formula, space group, system, method, remark, result
free-standing (112) slab of tetragonal (P42/nmc) ZrO₂ with 8 cation layers, -, "2 adsorbed H₂O per face per 37 Å² surface unit cell, indices based on a 3.6 × 3.6 × 5.2 Å unit cell", PBEsol on r2SCAN+rVV10 geometries, not checked against measurements; it may have no barrier to the lower form; sensitive to the arrangement of H; only metastable, magnitude of the difference between its faces' vacuum levels 0.00 eV
bare α-Al₂O₃ (0001) substrate, -, "surface Al atom (bonded to 3 O, and to N of the adsorbate; 0.4 Å above the adsorbate-free surface's top heavy atom) beside reacted trisilylamine (split into H8NSi3 (on Al and O) and H (on Al)), 0.73 nm⁻² coverage", r2SCAN+rVV10, other products may be lower, shortest bond length Al-O 1.71 Å; longest bond length Al-O 1.82 Å; bond length Al-N (to the adsorbate) 1.91 Å
InGaZnO₄, P2/m, "Ga vacancy, Ga and Zn ordered in rows, charge -2, spin 1/2, about Cs symmetry, nucleus: In with 6 O at 2.09 to 2.25 Å, 4.81 Å from the atom with the most spin, mean of 2 alike", DD-PBE0 on HSE06 geometries, "this charge is never the stable one; a lower, rearranged state exists; the state is in doubt", quadrupole coupling eQVzz/h of ¹¹⁵In 195 MHz; net spin on the atom (in its Voronoi cell) 0.000 electrons
the reaction Si(CH3)(N(CH3)2)* → SiN(CH3)2* + CH3* on Mo(110), -, -, r2SCAN+rVV10//rev-vdW-DF2, not checked against measurements, reaction energy (each species adsorbed separately) -0.31 eV
hydroxylated α-cristobalite SiO₂(101) with 4.9 OH/nm² as single silanols, -, "ordered monolayer of the silanetriol C12H28O3Si (O-H* + R-Si(OH)3 → O-Si(OH)2R* + H2O, R = dodecyl), 2.45 molecules/nm², 1 per cell", optB88-vdW on rev-vdW-DF2 geometries, not checked against measurements; the silanes aren't cross-linked, "reaction energy per molecule (from the uncoated surface and the gas, negative if favourable) -2.04 eV"
F absorbed interstitially just beneath the CoAl(110) surface with Al/Co termination, -, "F: 1.5 at./nm², strongest-binding site ≤ 2.15 Å deep", BEEF-vdW on rescaled rev-vdW-DF2 geometries, the same calculation in rev-vdW-DF2 missed its lab check on pure metals, "absorption energy (F taken from gaseous HF minus ½ H2, negative if exothermic) 3.20 eV; energy relative to F on the surface 4.11 eV"
gas-phase ligand exchange between MoO₂F₂ and Al(CH₃)₂Cl to form MoO₂ClF and Al(CH₃)₂F, -, -, r2SCAN-D4//ωB97X-D3(BJ), not checked against measurements, reaction enthalpy at 298 K -21.1 kJ/mol
V_N near the interfaces of Si₃N₄ on polar-terminated GaN, -, "1.5 Å into the amorphous Si3N4 from interface 1, the Ga face, (0001), of GaN against Si3N4, total charge +2, reaction: H in the N vacancy → the vacancy + H on a nearby anion", HSE06 + transition-state theory with a kT/h prefactor, one path at one site in one model; not checked against measurements, log10 of the zero-point-corrected forward rate per second (at 125 °C) -5.0; log10 of the zero-point-corrected forward rate per second (at 400 °C) 2.5; log10 of the zero-point-corrected reverse rate per second (at 125 °C) -13.9; log10 of the zero-point-corrected reverse rate per second (at 400 °C) -2.7
atomic F adsorbed on Al/Ir-terminated IrAl(110), -, -, r2SCAN+rVV10//rev-vdW-DF2, the same calculation in rev-vdW-DF2 missed its lab check on binding energies, harmonic free energy of adsorption at 10 Pa (200 °C) -3.30 eV; harmonic free energy of adsorption at 10 Pa (300 °C) -3.10 eV; harmonic free energy of adsorption at 10 Pa (400 °C) -2.90 eV
single N adatom on the Fe(100) surface, -, -, RPBE, -, distance to the nearest Fe atom (at the easiest hop's saddle) 1.81 Å; height above the clean surface's outermost atom (at the easiest hop's saddle) 0.23 Å; Bader charge (at the easiest hop's saddle) -1.15 e; magnitude of its Hirshfeld spin moment (at the easiest hop's saddle) 0.04 μB
electron ionization of gaseous ReO₃(NH₂) with neutral loss of ReO₃ to leave NH₂⁺ and 2 free electrons, -, -, CCSD(T)//ωB97X-D3(BJ), not checked against measurements; some of this molecule's thresholds have a large triples correction, thermochemical threshold energy at 0 K 15.07 eV
reaction SiC* → C* + Si* on Al-terminated γ-TiAl(110), -, -, harmonic transition-state theory on RPBE//rev-vdW-DF2, -, "log10 of the forward rate constant in s⁻¹ (200 °C) 4.9; log10 of the forward rate constant in s⁻¹ (300 °C) 6.3; log10 of the forward rate constant in s⁻¹ (400 °C) 7.2; log10 of the backward rate constant in s⁻¹ (300 °C, per site at unit coverages) 10.9"
amorphous In-Ga-Zn oxide (In:Ga:Zn = 5:1:6), -, "O atom (bonded to 2 In, 1 Ga and 1 Zn; 2.75 Å from the defect) at interstitial H (charge -1; as H on metal; nearest metals In at 1.9 Å, In at 2.0 Å, In at 2.2 Å, Zn at 2.9 Å and In at 3.5 Å)", r2SCAN, "not checked against measurements; a learned potential made the glass; usually not the lowest form at this charge; includes a lasting rearrangement of the glass; without the cell's charged background, about 0.2 eV higher per unit of positive charge; with the core hole its sign may differ", initial-state O 1s binding-energy shift (relative to its element's mean in the defect-free film) 0.38 eV; initial-state O 1s binding-energy shift (relative to the same atom without the defect) 0.01 eV
asymmetric 44.4° grain boundary (1 -11 5)/(-1 -1 1) (Σ21) in fcc Al, -, -, PBEsol, not checked against measurements; sensitive to the k-points, grain boundary energy 0.57 J/m²
SiH₃I_ads → SiH₂I_ads + H_ads step on the Ru/Si-terminated surface of CsCl-type RuSi(110), -, -, harmonic transition-state theory on RPBE//rev-vdW-DF2, it probably has a faster way to split, "log10 of the backward rate constant in s⁻¹ (300 °C, per site at unit coverages) 10.3; log10 of the reaction probability per collision from the gas (300 °C) 0.0"
second intermediate in the aqueous cleavage of the Si-N bond of Si(OH)3-NHSiH3 (a cluster model of silicon nitride) by HF2⁻ with NH4⁺, -, "3 further explicit waters, etchant at 1 mol/L, its parts already together, associative path; at this point: adduct", ωB97M-V/SMD//B3LYP-D4, -, Si-N Wiberg bond order (bond to the leaving group) 0.37; intrinsic atomic orbital charge on the central Si 1.89 e; intrinsic atomic orbital charge on the leaving N -0.94 e; Si-F Wiberg bond order (new bond) 0.52
V, Im-3m, "interstitial O, most stable site, O next to 6 V", r2SCAN, "run without spin, though r2SCAN would give the crystal moments; rough, from a coarse k-mesh", relaxation volume 5.8 Å³
"near-interface Si dangling bond (back bonds: 2 Si, 1 O) in SiO₂ on Si(001)", -, "1.2 Å into the Si from interface 1, total charge 0, reaction: Si-H → bare Si + H in a nearby bond", r2SCAN, one path at one site in one model; only H's modes are counted; the same calculation in HSE06 missed its lab check, zero-point correction to the forward barrier (with hydrogen) -0.067 eV; zero-point correction to the forward barrier (with deuterium) -0.047 eV; zero-point correction to the reverse barrier (with hydrogen) -0.047 eV; zero-point correction to the reverse barrier (with deuterium) -0.033 eV; zero-point correction to the reaction energy (with hydrogen) -0.020 eV; zero-point correction to the reaction energy (with deuterium) -0.014 eV
"CH₃CHCH₂ on MnP-type RhSi(011), Si-terminated, in the b < a < c axis setting", -, -, rev-vdW-DF2, this method missed its lab check, adsorption energy (negative if bound) -0.96 eV; formation energy (against CH4(g) and H2(g)) 1.87 eV
Ir(CH₂CHCH₂)(CO)₃* dissociation into Ir(CO)₃* and CH₂CHCH₂* on Ir(211), -, -, r2SCAN+rVV10//rev-vdW-DF2, this method puts whole depositions too far uphill, reaction energy (each species adsorbed separately) -2.55 eV
otherwise hydrogen-terminated Si(110) surface, -, "band of the Si-H stretch of SiH bonded to three Si (2 modes per cell) at the reacting site before the step SiH3* → SiH* + H2(g) (at two bonded surface atoms (Ge-SiH3 and Ge-H)), supercell cross-section 1.3 nm²", PBEsol, -, mean length of the stretching bonds 1.508 Å
otherwise clean Si(001)-(2×1) with a Ge top layer, -, "reaction PH2* → PH* + H* (decomposition of an adsorbed fragment; the group's H moves to a surface Ge atom that is two bonds from its site, and its P atom bonds to a surface Ge atom that is two bonds from its site) at the two atoms of one dimer (Ge-PH2 and Ge-H), periodic surface cell, 2.36 nm²", r2SCAN+rVV10, not checked against measurements, "reaction energy (to the product, at the best site found) -0.05 eV"
SiH₂F on Rh(211), -, -, rev-vdW-DF2, "a bond is so stretched that an adsorbate may be little more than its pieces; some starts fell apart, so it may be short-lived", net Bader charge on the adsorbate 0.45 e; work function change on adsorption (one adsorbate per 1.07 nm²) 0.20 eV; highest harmonic wavenumber of the adsorbate 2125 cm-1
amorphous oxide of In and Zn in the atomic ratio 1:2, -, "interstitial H (charge 0; as H on metal; nearest metals Zn at 1.7 Å, Zn at 1.8 Å, In at 2.8 Å, Zn at 2.9 Å and Zn at 3.3 Å)", r2SCAN, not checked against measurements; a learned potential made the glass; the structure isn't a minimum in HSE06; this form is never the stable one in HSE06, "standard deviation of the whole ESR pattern from In, Ga and H hyperfine splittings 12.6 mT; standard deviation of the whole ESR pattern from In, Ga and H hyperfine splittings (without the nucleus that adds most) 8.5 mT; participation ratio of the spin (as a share of a cell of about 160 atoms) 0.055"
interstitial carbon near the 4H-SiC(1-100)/SiO₂ interface, -, "0.9 Å into the 4H-SiC from interface 1, bonded to 3 C at charge +2, bonded to 3 C + 1 Si at charge -4", r2SCAN, one site in one model; includes a wider rearrangement of the stack; the defect moves or rebonds away from this site; not converged with the cell's size; an unsure charge correction; the same calculation in HSE06 missed its lab check, transition level above valence band of 4H-SiC (0/-2) 1.70 eV; transition level above valence band of 4H-SiC (-2/-3) 2.28 eV
gaseous YCp3, -, name: tris(cyclopentadienyl)yttrium, ωB97M-V without VV10//ωB97X-D3(BJ), not checked against measurements, mean static electronic polarizability 27.9 Å³
gaseous CH2CCH2, -, partial pressure 10 Pa in 100 Pa of N₂, unimolecular rate theory on PBE0-D3(BJ), the same calculation in ωB97M-V missed its lab check on main-group rates; faster routes may be missing, log10 of an upper bound on the total one-step unimolecular decomposition rate in s⁻¹ (100 °C) -35.1; log10 of an upper bound on the total one-step unimolecular decomposition rate in s⁻¹ (200 °C) -24.3; log10 of an upper bound on the total one-step unimolecular decomposition rate in s⁻¹ (300 °C) -17.3; log10 of an upper bound on the total one-step unimolecular decomposition rate in s⁻¹ (400 °C) -12.5
gaseous Ir(chd)⁺, -, "singlet, cation of: (1,3-cyclohexadiene)iridium", ωB97X-D3(BJ), -, shortest Ir-C distance (center to ligand) 2.060 Å; longest Ir-C distance (center to ligand) 2.077 Å
gas-phase dissociation Cu(vtms) → Cu + SiMe3(vinyl), -, vtms: vinyltrimethylsilane, r2SCAN-D4//ωB97X-D3(BJ), not checked against measurements, bond dissociation energy at 0 K 0.70 eV
gas-phase dissociation MoO2(OMe)⁻ → MoO(OMe)⁻ + O, -, -, ωB97M-V//ωB97X-D3(BJ), not checked against measurements, dissociation energy at 0 K 7.03 eV
wurtzite Al0.75Sc0.25N with Ga on 16.7% of the cation sites, -, "(0001) film at +1% biaxial strain, one quasi-random Al28Sc12Ga8N48 cell, single domain", r2SCAN+rVV10, this method missed its lab check, "piezoelectric constant d33,f of a clamped film (along its normal) 9.77 pm/V"
gas-phase reaction WHCl3 → WCl2 + HCl, -, -, r2SCAN-D4//PBE0-D3(BJ), not checked against measurements; a ground state's spin is unsure, reaction enthalpy at 298 K 288.7 kJ/mol